Task: estimate the PBEsol ΔSCF on r²SCAN+rVV10 geometries result for a surface O atom (bonded to 3 Hf; 3.4 Å below the surface's top heavy atom; one of 6 alike) of amorphous HfO2 with a surface OH density of 6.7 nm⁻² (remark: its lab check passed, but had no case like this; one small patch, and a learned potential made the glass).
Answer: O 1s binding energy (referenced to the vacuum level, calibrated to one measured line) 534.58 eV and binding energy offset of the oxygen 1s photoemission peak from the substrate's own peak 0.07 eV

Q: What does ωB97M-V//ωB97X-D3(BJ) give for the gas-phase dissociative ionization e⁻ + BF2Cl → BFCl⁺ + F + 2 e⁻ (remark: not checked against measurements)?
A: The thermodynamic threshold energy at 0 K is 15.00 eV.

Task: estimate the PBE0-D3(BJ)//ωB97X-D3(BJ) result for the gas-phase ion-pair formation e⁻ + ZrCp2Me2 → ZrCpMe2⁺ + Cp⁻ + e⁻ (remark: not checked against measurements).
Answer: thermodynamic threshold energy at 0 K 8.34 eV

Q: What does RPBE//rev-vdW-DF2 give for the reaction Mo((CH3)3CN)2(N(CH3)2)2* → Mo(CH3C(CH2)(CH3)N)((CH3)3CN)(N(CH3)2)2* + H* on Mo(110) precovered with 9.1 H per nm² (1.75 nm² cell)?
A: The transition-state energy referenced to the vapor-phase reactant is 1.31 eV and the coverage-induced shift of the transition-state energy from its clean-surface value, both relative to the gas phase is 0.80 eV.

Task: estimate the DFT-PBEsol result for H(i) diffusion in body-centered cubic niobium (path: the lowest for long-range travel) (remark: an unconfirmed saddle; this method missed its lab check).
Answer: activation volume for migration (positive when the barrier increases with pressure) 0.1 Å3

Q: What does transition-state theory on HSE06-D3(BJ)//r²SCAN+rVV10 give for the reaction SiHCl(g) → SiHCl* (addition to dangling bonds; the Si atom bridges the two sites) at two neighbouring top atoms (bare C and bare C) on 4H-SiC(000-1) with all other sites capped by H (0.98 nm² cell) (remark: r2SCAN+rVV10 missed its lab check on barriers; a spin crossing wasn't calculated; the saddle may be that of another motion)?
A: The log10 of the rate coefficient in s⁻¹ for crossing the barrier out of the adsorbed state at 1100 °C is 12.0, the log10 of the rate coefficient in s⁻¹ for crossing the barrier out of the adsorbed state at 1350 °C is 12.1 and the log10 of the rate coefficient in s⁻¹ for crossing the barrier out of the adsorbed state at 1600 °C is 12.1.

Q: What does DFT (LDA) give for the SnS2/SnS2 bilayer in AbC CbA registry with the top layer rotated in plane by 180° (under a vertical pressure of 2 GPa, sites lettered from the bottom, anions in capitals) (remark: not checked against measurements)?
A: The relative energy (enthalpy) vs. AbC AcB stacking is 195.59 meV per unit cell and the perpendicular distance between facing atomic planes of neighbouring layers is 3.346 Å.

Task: estimate the rev-vdW-DF2 result for HI* + O* → OH* + I* on NiAl (110), mixed Al–Ni terminated surface (remark: this method missed its lab check; no saddle, as the path falls straight to the products; the top lies below the separated reactants or products).
Answer: barrier along the proposed path, relative to the separately adsorbed reactants -0.04 eV

Q: What does HSE06 on r²SCAN geometries give for a Zn atom (bonded to 3 O; 3.37 Å from the defect) at an O vacancy holding one H (charge +1; as H on metal; the missing O was bonded to 2 Ga and 1 Zn; nearest metals Ga at 1.7 Å, Ga at 1.9 Å, Zn at 2.0 Å, In at 3.2 Å and Zn at 3.4 Å) in a-InGaZnO (In:Ga:Zn = 1:1:2) (remark: such values missed their lab check; a learned potential made the glass; the sign means little, as η is near 1)?
A: The zinc-67 quadrupolar coupling C_Q is 49.3 MHz.

Task: estimate the DFT (r2SCAN) result for an In atom (bonded to 5 O; to 4 O without the defect; 3.14 Å from the defect) at interstitial H (charge -1; as a hydroxyl; nearest metals In at 2.5 Å, Ga at 2.5 Å, Ga at 2.6 Å, Zn at 2.6 Å and In at 3.1 Å) in a-InGaZnO4 (low density, 5.53 g/cc) (remark: not checked against measurements; a learned potential made the glass; metals trap two of the electrons, and in HSE06 such forms are almost never as stable as charge +1; includes a lasting rearrangement of the glass; without the cell's charged background, about 0.2 eV higher per unit of positive charge; with the core hole its sign may differ).
Answer: initial-state ΔBE(In 1s) vs. the In mean in the defect-free film 0.16 eV and In 1s binding energy shift without final-state effects, relative to the same atom in the absence of the defect -0.20 eV

Task: estimate the r²SCAN+rVV10//rev-vdW-DF2 result for the reaction SiHOC(CF3)(CHC(CF3)(O))* → hfac* + SiH* on Ru(0001) (hfac: hexafluoroacetylacetonate) (remark: not checked against measurements).
Answer: ΔEr (each adsorbed species calculated separately) -0.17 eV

Task: estimate the rev-vdW-DF2 result for Ti(CH3)F3 adsorbed on Al-terminated Al3Ti(110).
Answer: net adsorbate charge (Bader partitioning of the electron density) -1.95 e, change in work function due to adsorption of one adsorbate per 1.4 nm² -0.03 eV and highest-frequency harmonic mode of the adsorbate 3004 cm^-1

Task: estimate the DFT (r2SCAN) result for S at the Σ9 (114)[1-10] symmetric tilt grain boundary in fcc Ir (substituting for Ir 0.7 Å from the boundary plane, one solute atom per 1.25 nm²) (remark: this method missed its lab check).
Answer: energy change on moving the solute from a substitutional site in bulk Ir to the segregation site -1.54 eV

Q: What does a mean-field microkinetic model on r²SCAN+rVV10//rev-vdW-DF2 (worse than guessing on published processes) give for thermal ALD of IrAl on Al/Ir-terminated IrAl(110) from Ir(C2H4)2Cp, then AlH(CH3)2 (doses: 10 Pa for 2 s then 100 Pa for 10 s, with 5 s purges) (remark: this model missed its lab check; the model has no sink for the precursor's carbon, so any that stays limits growth; the cycles deposit an excess of the co-reactant's metal, with solid C favoured; the co-reactant alone keeps depositing its own metal)?
A: The net GPC (Al, 400 °C) is 2.8 atoms/nm² and the net GPC (Ir, 400 °C) is 0.00 atoms/nm².

Task: estimate the r²SCAN+rVV10 result for the band of the Ge-H stretch of GeH bonded to three Si (one mode per cell) at the reacting site before the step BH3(g) + H* → BH2* + H2(g) (at a surface Ge atom next to Si) on H-covered Si(001)-2×1 (2.4 nm² cell).
Answer: harmonic frequency 2071 cm^-1, anharmonic frequency (Morse estimate) 1991 cm^-1 and harmonic wavenumber after deuteration (H → D) 1474 cm^-1

Q: What does PW6B95-D3(BJ)//ωB97X-D3(BJ) give for the gas-phase oxidative addition WCp2 + CH4 → WH(CH3)Cp2 (remark: the same calculation in ωB97M-V missed its lab check on activation energies; DFT didn't confirm the whole path; strong spin-orbit coupling is left out)?
A: The relative enthalpy ΔH of the singlet TS in step 2 of 2 at 298 K (separated reactants as zero) is 25.4 kJ/mol.

Task: estimate the rev-vdW-DF2 result for HCN* on Ni/Si-terminated NiSi(111).
Answer: minimum adsorbate–surface C–Si distance 1.88 Å, minimum adsorbate–surface C–Ni distance 2.08 Å, minimum adsorbate–surface N–Si distance 1.77 Å, C–H bond distance in the adsorbate 1.10 Å and C–N bond distance in the adsorbate 1.43 Å

Q: What does ωB97M-V//ωB97X-D3(BJ) give for the reaction CHClI2(g) + e⁻ → CHI2⁻(g) + Cl(g) (remark: not checked against measurements)?
A: The thermodynamic threshold energy at 0 K is 1.25 eV.

Q: What does hybrid DFT (HSE06) give for V_N near the SiO2/Si3N4 interface (6.2 Å into the amorphous Si3N4 from interface 2, at a site bonded to 3 Si) (remark: one site in one model)?
A: The net spin magnetic moment in charge state -2 is 1 μB, the d_min(Si–Si) across the vacancy, q = -2 is 2.71 Å and the Hirshfeld spin population of the most spin-polarized atom, Si, charge state -2 is 0.42 μB.

Q: What does ωB97M-V//ωB97X-D3(BJ) give for the reactant complex of the gas-phase ligand exchange Ru(CH3)Cp(CO)2 + AlH3 → RuHCp(CO)2 + AlH2(CH3) (singlet) (remark: not checked against measurements)?
A: The enthalpy minus the summed enthalpies of the isolated reactants, all at 298 K is -29.2 kJ/mol.

Q: What does rev-vdW-DF2 give for the reaction Ti(CH3CH(CH3)O)3(NH)* + H* → Ti(CH3CH(CH3)O)2(NH)* + CH3CH(CH3)OH* on N/Ti-terminated TiN(100) (remark: this method missed its lab check; the saddle is only one stage's, and another may be higher; DFT didn't follow the whole path)?
A: The energy barrier measured from the isolated adsorbed reactants is 1.27 eV.

Task: estimate the LAK on r²SCAN geometries result for a Zn atom (bonded to 4 O; 3.39 Å from the defect) at interstitial H (charge -1; as H on metal; nearest metals Ga at 1.6 Å, Ga at 2.0 Å, Zn at 2.6 Å, Zn at 3.1 Å and In at 3.3 Å) in a-InGaZnO (In:Ga:Zn = 2:1:3) (remark: such values missed their lab check; a learned potential made the glass; usually not the lowest form at this charge).
Answer: zinc-67 quadrupolar coupling C_Q 16.2 MHz

Q: What does r²SCAN+rVV10 give for Co on In's site in In3AlAs4 [P-43m] (an ordered alloy)?
A: The net atomic charge of Co from Bader analysis, defect charge state -1 is 0.57 e.

Q: What does PBE0-D3(BJ)//ωB97X-D3(BJ) give for the gas-phase electron-impact dissociative ionization HfOCl2 + e⁻ → O⁺ + HfCl2 + 2e⁻ (remark: not checked against measurements)?
A: The thermodynamic threshold energy at 0 K is 20.99 eV.

Task: estimate the rev-vdW-DF2 result for adsorbed HCOOH on bare Co(0001) (coverage 1.19 per nm², intact) (remark: the same calculation in r2SCAN+rVV10 missed its lab check).
Answer: adsorption energy E_ads (negative = exothermic) -0.64 eV

Task: estimate the ωB97M(2)//PBE0-D3(BJ) result for the gas-phase reaction Se(NMe2)2 → SeH(NMe2) + MeN=CH2 (remark: not checked against measurements).
Answer: enthalpy of activation at 298 K (one step) 205.7 kJ/mol

Task: estimate the transition-state theory on optB88-vdW//r²SCAN+rVV10 result for the reaction C6H6N* + H2 → aniline + H* at a full inhibitor layer of aniline (bound by aniline + OH* → C6H6N* + H2O; 4.5 per nm²) on amorphous Al2O3 with 7.2 OH per nm² (1.11 nm² cell, gas at 10 Pa) (remark: r2SCAN+rVV10 missed its lab check on layers' densities and losses; one patch of a glass that a learned potential made; the loss may only thin the layer; the slab has a lower form).
Answer: log10 of the site-normalized net reaction rate in s⁻¹ at 150 °C, with competing channels neglected -17.9, log10 of the site-normalized net reaction rate in s⁻¹ at 250 °C, with competing channels neglected -13.9, log10 of the site-normalized net reaction rate in s⁻¹ at 350 °C, with competing channels neglected -11.2 and log10 of the site-normalized net reaction rate in s⁻¹ at 450 °C, with competing channels neglected -9.3

Task: estimate the harmonic transition-state theory on r²SCAN+rVV10//rev-vdW-DF2 result for C2H5(ads) → CH3(ads) + CH2(ads) on W(110) (remark: the same calculation in rev-vdW-DF2 missed its lab check on barriers).
Answer: 200 °C forward rate constant, log10(k/s⁻¹) 1.3, 300 °C forward rate constant, log10(k/s⁻¹) 3.5, 400 °C forward rate constant, log10(k/s⁻¹) 5.1 and lg(k_rev/s⁻¹) at 300 °C, site-normalised, unit coverages -4.3

Q: What does PBE0-D3(BJ)//ωB97X-D3(BJ) give for the gas-phase reaction MoO2Br2 + SiH3OH → MoO2(OSiH3)Br + HBr (second reactant: a molecular model of a lone silanol, in its smallest model; surface modeled: silica) (remark: not checked against measurements)?
A: The enthalpy of activation at 298 K (singlet pathway, from separated reactants) is 32.9 kJ/mol.

Task: estimate the DFT-PBEsol result for Ti-vacancy-assisted migration of Ti-site Pd in C54-titanium disilicide (path: the lowest for long-range travel) (remark: a rival form or path lies close; not checked against measurements).
Answer: activation volume for migration (positive when the barrier increases with pressure) 8.4 Å3, slope of migration energy vs. tensile biaxial strain in the (001) plane -126 meV/% and strain sensitivity of the diffusion (migration) barrier, ∂Em/∂ε, uniaxial stress along [100], tension positive -70 meV/%

Task: estimate the RPBE//rev-vdW-DF2 result for the reaction Al(CH3CH(CH2)CH3)3(g) + Ti(N(CH3)2)3Cp(g) → TiAl(s) + 5 CH3C(CH2)CH3(g) + 3 HCN(g) + 7/2 H2(g) (remark: this method missed its lab check, putting depositions too far uphill).
Answer: electronic reaction energy ΔEr 5.70 eV, Gibbs reaction energy at 200 °C, all gases at 1 bar each -2.27 eV, Gibbs reaction energy at 300 °C, all gases at 1 bar each -3.69 eV and Gibbs reaction energy at 400 °C, all gases at 1 bar each -5.11 eV

Q: What does DFT-PBEsol give for tetragonal Pb2 Pd1 [I4/mcm, tetragonal] (r2SCAN structure)?
A: The mean Fermi velocity vF is 8.06 ×10⁵ m/s.